First-principles data

[hybrid DFT (HSE06)] hafnium(IV) oxide, slab model of the (100) surface, ~9 Å thick, outermost Hf replaced by Zr: EA = 1.49 eV
[DFT (PBEsol)] rhombohedral Ti3Nb3Bi2(10-10) surface in R32, 4.3-Å-thick slab: mean nearest-neighbour distance = 2.640 angstrom, height difference between the highest and lowest nuclei in the film = 3.196 angstrom, shortest interatomic distance = 2.469 angstrom
[PET-OMat-S (machine-learned potential)] monoclinic TiMo2NiGe8 in Pm: V/N = 16.2 Å³ per atom
[DFT (PBE)] rock-salt InN in Fm-3m (remark: doubtful: it includes the strain energy of another functional's geometry): heat of formation = 0.32 eV per atom [experimental value: InN (P63mc): formation enthalpy -4.8 kcal/mol, or -0.104 eV/atom (298 K)]